Calculated properties

[r2SCAN+rVV10] α-zirconium nitride iodide: atomic volume = 24.2 A^3/atom
[r2SCAN] MnIr3C in Pm-3m: largest atomic magnetic moment = 4.32 Bohr magnetons, net magnetization = 0.00 T, Fermi-level spin polarization magnitude = 0.0 %, E(lowest non-FM order) − E(FM) = -26.5 meV per magnetic atom
[rev-vdW-DF2] rhombohedral erbium iodide (ErI3) in R-3 (remark: 4f levels left out): calculated E_g = 2.73 eV
[r2SCAN+rVV10] Mn5Rh7Sb2 in R-3m: net magnetic moment μ = 1.71 μB/atom
[HSE06] RbAu3S2 in P-3m1: calculated E_g = 2.94 eV
[HSEsol] cubic RbTlBr3 in Fm-3m: calculated E_g (direct) = 1.65 eV, calculated E_gap with SO coupling = 0.80 eV, calculated density = 4.62 g cm⁻³, formation energy ΔE_cp relative to the most competing phases = 42 meV/atom
[r2SCAN+U] trigonal CsCoFeO4 in P312: net magnetic moment μ = 0.00 μB/atom
[r2SCAN+U] rhombohedral Mg2FeTcO6 in R3: largest atomic magnetic moment = 3.87 Bohr magnetons, net magnetization = 0.34 T, Fermi-level spin polarization magnitude = 100 %, E(lowest non-FM order) − E(FM) = -140.1 meV per magnetic atom